We ran rev-vdW-DF2 on a single Co adatom on β-Si3N4(10-10) with 4.5 NH2 and 4.5 NH per nm² (unreacted with the surface) (remark: the same calculation in r2SCAN+rVV10 missed its lab check; may include a change of the surface itself) and found that its binding energy against the free atom (positive if bound) is 1.17 eV. We ran DFT (PBEsol) on a single Ti adatom on Si(111), with one H on each top Si atom (including any reaction with the surface) (remark: the same calculation in r2SCAN+rVV10 missed its lab check; it reacts with the surface, and a lower structure may well be missing) and found that its binding energy against the free atom (positive if bound) is 4.08 eV. We ran RPBE on a single Ag adatom on bare CoSi2(111), ending in a Si-Co-Si trilayer (unreacted adsorbed state) (remark: the same calculation in r2SCAN+rVV10 missed its lab check) and found that its binding energy against the free atom (positive if bound) is 2.37 eV. When a single Mg adatom on monolayer h-BN (unreacted adsorbed state) is calculated with HSE06+D3(BJ)//r2SCAN+rVV10 (remark: the same calculation in r2SCAN+rVV10 missed its lab check), the binding energy against the free atom (positive if bound) is 0.27 eV. When a single Pt adatom on monolayer MoSe2 (unreacted with the surface) is calculated with r2SCAN+rVV10 (remark: this method missed its lab check), the binding energy against the free atom (positive if bound) is 2.97 eV. We ran r2SCAN+rVV10 on a Mo adatom on bare IrO2(110) (unreacted adsorbed state) (remark: this method missed its lab check; may include a change of the surface itself; rests on an intact structure that is metastable against reacting with the surface; the thin slab distorts) and found that its binding energy against the free atom (positive if bound) is 5.07 eV. We ran HSE06+D3(BJ)//r2SCAN+rVV10 on a single Bi adatom on hydroxylated monoclinic HfO2(-111), with 2.3 terminal OH and 2.3 bridging OH per nm² (unreacted adsorbed state) (remark: the same calculation in r2SCAN+rVV10 missed its lab check) and found that its binding energy against the free atom (positive if bound) is 0.90 eV. We ran DFT (PBEsol) on an Ir adatom on bare InP(110) (reactive adsorption included) (remark: the same calculation in r2SCAN+rVV10 missed its lab check; it reacts with the surface, and a lower structure may well be missing) and found that its binding energy against the free atom (positive if bound) is 7.30 eV. When a single Nb_ad on clean Al2O3(0001) (α phase) (unreacted adsorbed state) is calculated with HSE06+D3(BJ)//r2SCAN+rVV10 (remark: the same calculation in r2SCAN+rVV10 missed its lab check), the binding energy against the free atom (positive if bound) is 3.20 eV. We ran DFT (PBEsol) on a single Zn adatom on Ru(0001), with a quarter layer of O in hcp hollows (2×2) (unreacted adsorbed state) (remark: the same calculation in r2SCAN+rVV10 missed its lab check) and found that its binding energy against the free atom (positive if bound) is 1.43 eV. When a Mn adatom on bare RuAl(110) (unreacted adsorbed state) is calculated with RPBE (remark: the same calculation in r2SCAN+rVV10 missed its lab check), the binding energy against the free atom (positive if bound) is 2.96 eV. When a single Co adatom on bare Si0.5Ge0.5(100), with buckled dimers (p(2×2)) (reactive adsorption included) is calculated with r2SCAN+rVV10 (remark: this method missed its lab check; an atom lies within the surface; it reacts with the surface, and a lower structure may well be missing), the binding energy against the free atom (positive if bound) is 4.01 eV.